Calculated properties

| Compound | Symmetry | Case | Theory | Remark | Result | measured |
|---|---|---|---|---|---|---|
| AgCu2Ga5 | Cm | - | r²SCAN | - | atomic volume 15.7 Å³ per atom | - |
| BiYRbH | R3m | in the RbInBiH lattice | HSE12s | - | effective mass of electrons 1.62 m_e | - |
| NaLi3ZrSe2S2 | Cmm2 | - | PET-MAD-S 1.6+D3(BJ) (machine-learned potential) | - | frequency of the lowest Γ-point optical mode (negative values denote imaginary frequencies) 68.58 cm^-1 | - |
| PtTaS4 | P2/m | - | GGA-PBEsol | - | average DOS within approximately ±0.2 eV of the Fermi level 0.544 states/eV per atom | - |
| CsClF6 | R-3 | - | DD-r2SCANH | - | calculated minimum direct band gap 7.041 eV; median of the energy distribution of optical transitions 10.70 eV | - |
| PbCaK2I6 | Fm-3m | - | MS-B86bl | - | effective mass of electrons 0.37 m_e | - |
| K2CdSiTe4 | I-42m | - | GGA-PBEsol | doubtful | mh* (harmonic average over directions) 0.649 m_e | - |
| Ta5Sb | P-62m | - | AM05 | doubtful: it includes the strain energy of another functional's geometry | E − E(P2/m) 225.9 meV/atom | - |
| BiSc2LiO6 | R3 | under biaxial strain of -2.25% in the (0001) plane, other dimensions fixed | r²SCAN | - | effective mass of electrons 0.79 m_e | - |
| KBaP | F-43m | -2.4% biaxial strain in the (110) plane | r²SCAN | - | E(ε) − E(0) 6.362 meV/atom; average in-plane stress (tensile positive) -1.108 GPa | - |
| PdZrSi | P63mc | - | r²SCAN | - | average DOS within approximately ±0.2 eV of the Fermi level 0.252 states/eV per atom | - |
| chalcopyrite MgSiP2 | I-42d | +0.5% uniaxial strain along [100] | DD-PBE0 | - | calculated band-gap energy 1.89 eV | unstrained MgSiP2 (chalcopyrite, I-42d): band gap = 2.03 eV |